Computed values

beta-digallium triselenide, (010) surface plane, half a plane of Ga₂Se₂ termination above GaSe, from the bulk band edges; HSE06 hybrid DFT; conduction band minimum below the vacuum level: 4.4 eV
orthorhombic magnesium chromate (Cmcm), (011) surface plane, 4 O termination above Cr, from the bulk band edges; HSE06 hybrid DFT; conduction band minimum below the vacuum level: 5.4 eV
rhombohedral lanthanum nickel manganite, (112̄0) surface plane, O termination above O and O, from the bulk band edges; HSE06 hybrid DFT; conduction band minimum below the vacuum level: 3.9 eV
triclinic MgV₄O₁₀·4H₂O (P1̄), (100) surface plane, O termination above H, from the bulk band edges; HSE06 hybrid DFT; conduction band minimum below the vacuum level: 4.4 eV
metavariscite AlPO₄·2H₂O, (001) surface plane, half a plane of H termination above O, from the bulk band edges; r2SCAN meta-GGA; conduction band minimum below the vacuum level: 1.8 eV
CaRu2O6 (P-31m), (10-11) surface, ending in half a plane of Ca over O, from the bulk band edges; HSE06 hybrid DFT; conduction band minimum below the vacuum level: 4.8 eV
Sc3MoO7 (C2221), (110) surface, ending in O over 2 O, from the bulk band edges; r²SCAN+U; conduction band minimum below the vacuum level: 5.1 eV
rhombohedral LiZr₂As₃O₁₂ (R3̄c), (101̄4) surface plane, O termination above ZrO, from the bulk band edges; r2SCAN meta-GGA; conduction band minimum below the vacuum level: 2.6 eV
cubic Ga₇InAs₈ (F4̄3m), (100) surface plane, half a plane of Ga termination above 4 As, from the bulk band edges; HSE06 hybrid DFT; conduction band minimum below the vacuum level: 3.9 eV
triclinic MnFeB₂O₆ (P1̄), (111̄) surface plane, 2 O termination above MnFeB₂O₂, from the bulk band edges; r²SCAN+U; conduction band minimum below the vacuum level: 6.1 eV
RbSm(CO3)2 (C2/c), (110) surface, ending in O over Rb, from the bulk band edges; HSE06 hybrid DFT (remark: 4f levels left out); conduction band minimum below the vacuum level: 1.5 eV
chalcopyrite-ordered Ga₂SbAs, (101) surface plane, half a plane of Sb termination above Ga, from the bulk band edges; HSE06 hybrid DFT; conduction band minimum below the vacuum level: 3.6 eV
orthorhombic CoCl₂·H₂O (Pna2₁), (110) surface plane, H termination above H and O, from the bulk band edges; HSE06 hybrid DFT; conduction band minimum below the vacuum level: 2.8 eV
tetragonal CuSrSeF (P4/nmm), (102) surface plane, CuF termination above SrSe, from the bulk band edges; r2SCAN meta-GGA; conduction band minimum below the vacuum level: 1.9 eV
triclinic silver pyrosulfate (P1̄), (100) surface plane, O termination above O, O and 2 Ag, from the bulk band edges; HSE06 hybrid DFT; conduction band minimum below the vacuum level: 3.5 eV
pyrite iron disulphide, (111) surface plane, 3 S termination above S, from the bulk band edges; HSE06 hybrid DFT; conduction band minimum below the vacuum level: 5.2 eV